* GaAlSbBi, thin (11-20)-oriented layer, ~9 Å thick, indexed on the ordered crystal's axes, outermost Bi replaced by As: r2SCAN EA 4.03 eV
* KTiSe<sub>2</sub> (R3m), (11-20)-oriented surface, 3.7 Å thin film: PBE EA 3.17 eV